{"compound": "4H-SiC", "system": "magnesium substitutional on silicon adjacent to a magnesium substitutional on silicon, 4H polytype, charge -1, C1 but nearly Cs symmetry, local vibrational mode: the 2nd highest of 3, mostly of atoms other than the defect's Mg, in a phonon gap", "method": "r²SCAN", "remark": "its lab check passed, but had no case like this; the ground state's spin is unsure; a nearby empty level may soften the modes too much", "ν_harm [1/cm]": 695, "harmonic wavenumber ν̃ of the ²⁶Mg-labelled defect (²⁶Mg replacing ²⁴Mg) [1/cm]": 694, "harmonic frequency with ¹³C replacing one ¹²C atom 2.09 Å from the defect's Mg [1/cm]": 679}
{"compound": "hydroxylated α-Al2O3(0001) with a bridging OH density of 15.3 nm⁻²", "system": "band of the bend of OH bonded to two Al (the 2nd highest in wavenumber of 3 such; one mode per cell) at the reacting site before the step O-H* + MoF6 → O-MoF5* + HF, supercell cross-section 1.4 nm²", "method": "GGA-PBEsol", "remark": "such values missed their lab check in r2SCAN+rVV10; less sure, as it couples to atoms that were held", "ν̃_harm [1/cm]": 783}